Simulation summary

- the gas-phase ligand exchange AlH2(C2H5) + SiH4 → AlH3 + SiH3CH2CH3: ωB97X-D3(BJ) Al-H distance (new bond in the first product) 1.59 Å, Al-H Mayer bond order (new bond in the first product) 0.95, Hirshfeld charge on the Al in the first product 0.49 e, Si-C distance (new bond in the second product) 1.87 Å, Si-C Mayer bond order (new bond in the second product) 1.06, Hirshfeld charge on the Si in the second product 0.30 e
- clean (100) surface of silicon with p(2×2) ordering of buckled dimers, W atom (in Cl3W; bonded to 3 Cl, and to 4 Si of the surface) of reacted WCl5 (split into Cl3W (on Si) and 2 × Cl (on Si)), adsorbed at a surface density of 0.85 × 10¹⁴ per cm²: HSE06 ΔSCF on r²SCAN+rVV10 geometries (remark: not checked against measurements; other products may be lower; less sure, as electrons probably drifted into a level that the hole pulls down; about the mean of a spin-split line; less sure for a transition metal in a compound) core-level W 4f7/2 binding-energy shift (relative to W bonded to 6 F in gaseous WF6) -8.85 eV
- HfB2 [P6/mmm], Os migration by the vacancy mechanism, on Hf's site, paired with a vacancy of Hf, rich limits set by the pure elements or spontaneous vacancies, ignoring other compounds: optB86b-vdW on r²SCAN geometries (remark: the same calculation in r2SCAN missed its lab check; may not be converged with the cell's size; an upper bound; diffusion in real samples may be far faster) activation energy of diffusion with equilibrium vacancies (Hf-rich) 9.50 eV, activation energy of diffusion with equilibrium vacancies (B-rich) 6.38 eV
- an O vacancy in amorphous In-W oxide (In:W = 14:1), mean over 5 sites with 3 In around the O site, Fermi level at the conduction band minimum, against ½O2: HSE06 (remark: a learned potential made the glass; not checked against measurements; single trapped electrons weren't searched, and may be lower in hybrids; some of its traps are shallow in r2SCAN, and may ionise in a larger cell; at some sites another trap is over 1 eV lower) formation energy (charge 0) 2.96 eV